Simulation summary

compound & symmetry & case & theory & result & observed \\
\hline
Ag$_{2}$MgGeS$_{4}$ & I$\bar{4}$2m & - & HSE06 & electron effective mass m* 0.19 mₑ & - \\
Zr2FeIr2CoAl2 & P-4m2 & +1.5% uniaxial strain along [001] & HSE06 & net magnetic moment μ 0.1 μB per atom & - \\
tetragonal calcium titanate & I4/mcm & - & HSE06 & calculated lowest direct bandgap 3.838 eV & CaTiO3 (orthorhombic perovskite, Pnma): smallest direct gap = 3.5 eV (Gamma-Gamma, approximate) \\
Ba$_{4}$Bi$_{2}$S & I4/mmm & - & PBEsol & volume 43 A^3/atom & - \\